First-principles data

Task: estimate the DFT-HSE06 result for Sr₃TeS₂ (space group C2/m, #12).
Answer: calculated Eg^dir 2.68 eV and calculated electronic band gap Eg with SOC included 2.38 eV